Computed values

Ta2ZrCN2 (Cm); PW91; electronic DOS in a window of about ±0.4 eV centered on the Fermi energy: 0.415 states/eV per atom
MgCuZn$_{4}$O$_{6}$ (P3m1), on the lattice of MgCdZn4O6; DFT-PBE (remark: doubtful); electronic DOS in a window of about ±0.4 eV centered on the Fermi energy: 0.256 states/eV per atom; spin polarisation of the electronic states near the Fermi level: -35.76 %
MoSb$_{2}$ (Pnnm); LAK; electronic DOS in a window of about ±0.4 eV centered on the Fermi energy: 0.707 states/eV per atom
Fe$_{9}$PtPd$_{2}$ (P4/mmm), +1% biaxial strain in the (001) plane; DFT-PBEsol; electronic DOS in a window of about ±0.4 eV centered on the Fermi energy: 1.136 states/eV per atom; spin polarisation of the electronic states near the Fermi level: -46.46 %; largest single-site spin moment (m$_{max}$): 2.684 μB; total energy per atom referenced to zero strain: 0.392 meV atom⁻¹; mean in-plane stress σ$_{∥}$ (positive = tensile): 0.414 GPa